Task: estimate the HSE06 hybrid DFT result for O on C's site with added H near the interface of nitrided SiO2 on the polar faces of 4H-SiC (6.8 Å into the 4H-SiC from interface 1, the Si face, (0001), of 4H-SiC against nitrided SiO2) (remark: one site in one model).
Answer: net spin magnetic moment in charge state +2 1 Bohr magnetons and Hirshfeld spin moment of the Si atom carrying the most spin, charge state +2 0.23 Bohr magnetons